DFT results

* atomic P adsorbed on Si-terminated MnP-type RhSi(011) (axes b < a < c): rev-vdW-DF2 closest P(ads)–Si(surf) contact 2.25 Å, closest P(ads)–Rh(surf) contact 2.49 Å
* P2 adsorbed on Si-terminated NbSi2(10-12): rev-vdW-DF2 (remark: the surface itself rearranges) closest P(ads)–Si(surf) contact 2.29 Å, closest P(ads)–Nb(surf) contact 2.53 Å, adsorbate P–P bond length 2.28 Å
* PH/IrSi(011), Si-terminated, axes b < a < c: rev-vdW-DF2 closest P(ads)–Si(surf) contact 2.38 Å, closest P(ads)–Ir(surf) contact 2.39 Å, d_P–H of the adsorbed species 1.44 Å
* PH adsorbate on Mo₅Si₃(110), Si-terminated: rev-vdW-DF2 (remark: some starts fell apart, so it may be short-lived) closest P(ads)–Si(surf) contact 2.28 Å, closest P(ads)–Mo(surf) contact 2.40 Å, d_P–H of the adsorbed species 1.43 Å
* single-atom P adsorbate on the mixed Co+Si termination of CoSi₂(110): rev-vdW-DF2 closest P(ads)–Si(surf) contact 2.24 Å, closest P(ads)–Co(surf) contact 2.39 Å
* PF/PtSi(011), Si-terminated, axes b < a < c: rev-vdW-DF2 closest P(ads)–Si(surf) contact 2.26 Å, closest P(ads)–Pt(surf) contact 2.49 Å, d_F–P of the adsorbed species 1.64 Å
* atomic phosphorus adsorbed on Si-terminated TaSi₂(10-12): rev-vdW-DF2 closest P(ads)–Si(surf) contact 2.24 Å, closest P(ads)–Ta(surf) contact 2.66 Å
* PCl3 adsorbed on bare Si(100), with buckled dimers (p(2×2)), coverage 0.85 per nm², intact: r2SCAN+rVV10 (remark: at best metastable, as a reacted form is lower in r2SCAN+rVV10) shortest bond length between an P atom of the adsorbate and an Si atom of the surface 2.30 Å, maximum change in P–Cl bond length upon adsorption -0.041 Å